Fᵢ diffusion in fcc Cu (path: the lowest for long-range travel) was studied in DFT (PBEsol) (remark: this method missed its lab check), where its migration barrier at a hydrostatic volumetric strain of -1.5% equals 0.202 eV, its migration barrier at a hydrostatic volumetric strain of +1.5% equals 0.201 eV, its Em at -2% biaxial (111) in-plane strain, most favourable orientation equals 0.135 eV, its Em at +2% biaxial (111) in-plane strain, most favourable orientation equals 0.098 eV, its minimum hopping barrier among orientations at ε = -1% under uniaxial stress σ ∥ [100] equals 0.202 eV and its minimum hopping barrier among orientations at ε = +1% under uniaxial stress σ ∥ [100] equals 0.202 eV.

Within r2SCAN meta-GGA, Pdᵢ diffusion in alpha-quartz SiO₂ (path: the lowest for long-range travel along one line, charge +1) (remark: a rival form or path lies close; the supercell may bias an open shell's anisotropy; not checked against measurements) is found to have a migration barrier at a hydrostatic volumetric strain of -1.5% of 0.360 eV, a migration barrier at a hydrostatic volumetric strain of +1.5% of 0.321 eV, an Em at -2% biaxial (001) in-plane strain of 0.398 eV, an Em at +2% biaxial (001) in-plane strain of 0.292 eV, a minimum hopping barrier among orientations at ε = -1% under uniaxial stress σ ∥ [100] of 0.360 eV and a minimum hopping barrier among orientations at ε = +1% under uniaxial stress σ ∥ [100] of 0.320 eV.